Within r²SCAN+rVV10, a C atom (bonded to 3 H and C; one of 2 alike) of intact adsorbed iPrOH on bare Si(100), with buckled dimers (p(2×2)) (coverage 0.85 per nm²) is found to have a bond length C-H of 1.09 Å, a bond length C-C of 1.50 Å and a height above the adsorbate-free surface's top heavy atom of 2.5 Å.

Within r²SCAN+rVV10, a C atom (in C3H6O2; bonded to 3 H and C) of reacted EtCOOH (turned into C4H9O2 (with CH3 from the slab, on Si)) on α-cristobalite SiO2(101) surface with 2.4 OSi(CH3)3 and 2.4 OH groups per nm² (adsorbed at an areal density of 0.61/nm²) (remark: one of several forms of this termination; other products may be lower) is found to have a bond length C-H of 1.09 Å, a bond length C-C of 1.52 Å and a height above the adsorbate-free surface's top heavy atom of -1.1 Å.

A C atom (in C9H15Pt; bonded to H, 2 C and Pt; one of 2 alike) of the adsorbed product of the step Pt(MeCp)Me3 → C9H15Pt* + H* (Pt(MeCp)Me3 dissociates at a C-H bond of the ring's methyl) on pristine iridium (111) substrate (adsorbed at an areal density of 0.98/nm²) was studied in r²SCAN+rVV10 (remark: the product may have lower forms), where its bond length C-H equals 1.08 Å, its shortest bond length C-C equals 1.41 Å, its longest bond length C-C equals 1.47 Å, its bond length C-Pt equals 2.31 Å and its height above the adsorbate-free surface's top heavy atom equals 2.7 Å.

Within r²SCAN+rVV10, a C atom (bonded to 3 H and N; C-N 1.45 Å) of intact adsorbed ZrCp(NMe2)3 on bare, unpassivated (0001) surface of the α polymorph of Al2O3 (adsorbed at an areal density of 0.73/nm²) (remark: partly dissociated, with a bond stretched by over 18%; at best metastable, as a reacted form is lower) is found to have a bond length C-H of 1.10 Å and a height above the adsorbate-free surface's top heavy atom of 4.2 Å.

A C atom (bonded to 2 H, C and Ga; one of 3 alike) of intact adsorbed GaEt3 on 0.5 ML O(3-fold hollow)/Mo(110)-(2×1) (adsorbed at an areal density of 0.89/nm²) was studied in r²SCAN+rVV10 (remark: at best metastable, as a reacted form is lower), where its bond length C-H equals 1.10 Å, its bond length C-C equals 1.52 Å, its bond length C-Ga equals 1.99 Å and its height above the adsorbate-free surface's top heavy atom equals 2.5 Å.

A C atom (bonded to H, 2 C and Ru, and to Ru of the surface; one of 2 alike) of intact adsorbed Ru(EtCp)2 on pristine ruthenium (0001) substrate (adsorbed at an areal density of 0.99/nm²) was studied in r²SCAN+rVV10 (remark: at best metastable, as a reacted form is lower), where its bond length C-H equals 1.08 Å, its shortest bond length C-C equals 1.45 Å, its longest bond length C-C equals 1.48 Å, its bond length C-Ru equals 2.19 Å, its bond length C-Ru (to the surface) equals 2.36 Å and its height above the adsorbate-free surface's top heavy atom equals 2.4 Å.

A C atom (bonded to H and 2 C, and to W of the surface; C-C 1.43 to 1.46 Å, C-surface W 2.52 Å; one of 3 alike) of intact adsorbed benzene on pristine tungsten (110) substrate (adsorbed at an areal density of 0.88/nm²) was studied in r²SCAN+rVV10, where its bond length C-H equals 1.09 Å and its height above the adsorbate-free surface's top heavy atom equals 2.2 Å.

Within r²SCAN+rVV10, a C atom (bonded to 3 H and Si; one of 3 alike) of intact adsorbed SiMe3(NMe2) on amorphous HfO2 with 6.7 OH groups/nm² (adsorbed at an areal density of 0.84/nm²) (remark: one small patch, and a learned potential made the glass) is found to have a bond length C-H of 1.09 Å, a bond length C-Si of 1.87 Å and a height above the adsorbate-free surface's top heavy atom of 1.2 Å.

A C atom (in CH3; bonded to 3 H, and to Si of the surface) of reacted InMe3 (split into C2H6In (on N) and CH3 (on Si)) on amorphous Si3N4 with 4.3 NH2 and 4.3 NH per nm² (coverage 0.86 per nm²) was studied in r²SCAN+rVV10 (remark: one small patch, and a learned potential made the glass; the surface is metastable, as it has a lower form; other products may be lower), where its bond length C-H equals 1.09 Å, its bond length C-Si (to the surface) equals 1.87 Å and its height above the adsorbate-free surface's top heavy atom equals 0.3 Å.

Within r²SCAN+rVV10, a C atom (bonded to H and 2 C; 3.0 Å above the adsorbate-free surface's top heavy atom) of intact adsorbed pyridine on TiSi2(001) (Strukturbericht C54, clean surface) (adsorbed at an areal density of 0.64/nm²) (remark: the thin slab distorts; the surface is metastable, as it has a lower form) is found to have a bond length C-H of 1.08 Å, a shortest bond length C-C of 1.36 Å and a longest bond length C-C of 1.43 Å.

Within r²SCAN+rVV10, a C atom (bonded to 2 H and C; one of 2 alike) of gaseous ethylene (C2H4) (isolated molecule) is found to have a bond length C-H of 1.08 Å and a bond length C-C of 1.32 Å.

Within r²SCAN+rVV10, a C atom (bonded to H and 2 C; C-C 1.34 to 1.50 Å; one of 2 alike) of gaseous 1,3-cyclohexadiene (chd) (isolated, in vacuum) is found to have a bond length C-H of 1.08 Å.